Ti2TaNbAl12 (#47), neutral missing Ti atom, 32-site supercell by rSCAN -> density of states within about 0.4 eV of the Fermi level 0.307 states/eV per atom
HfTiS2Se2 (#6) by DFT (LDA) (remark: doubtful: it includes the strain energy of another functional's geometry) -> energy of formation -1.40 eV per atom
marcasite-type nickel diantimonide, (010) surface, 9.4 Å thick film by DFT (LDA) -> calculated band gap 0.00 eV
TaWMo (#107), neutral Mo on the W site, pure-element reservoirs, 27-atom supercell by DFT-PBEsol -> defect formation energy -0.06 eV
CoNiAs2 (#51) by PET-OMat-S (machine-learned potential) -> bulk modulus 142 GPa
CaCl2-type CaBr2 (Pnnm), I substituting for Br, 1 in 16 by LAK (remark: doubtful: it includes the strain energy of another functional's geometry) -> substitution energy 0.84 eV
MoSTe (#164), 2D sheet, 1L by vdW-DF-cx (remark: doubtful) -> electron affinity 3.32 eV
Co2NiSi6 (#164), (10-10) surface, 9.8 Å thick film by DFT-PBEsol -> mean distance to the nearest neighbour 2.271 Å, distance between the film's outermost nuclei 8.623 Å, shortest distance between two atoms 2.242 Å